DFT results

Task: estimate the PBEsol, harmonic result for Ca₃Y₅As₄ [R-3m] (element: Ca).
Answer: lowest optical phonon at Γ (negative if imaginary) by PBEsol 38 cm⁻¹, highest phonon at Γ without the LO shift by PBEsol 217 cm⁻¹, lowest phonon among the waves that double the cell (negative if imaginary) by PBEsol 10 cm⁻¹, most imaginary phonon (negative, or 0 if there is none) by PBEsol 0 cm⁻¹, top of the phonon spectrum by PBEsol 217 cm⁻¹ and mean phonon frequency by PBEsol 141 cm⁻¹